Cd5Hg3S8 (P3m1) (-2% biaxial strain in the (0001) plane) was studied in PBEsol, where its energy relative to the unstrained cell equals 5.964 meV/atom and its mean in-plane stress, positive in tension equals -1.925 GPa.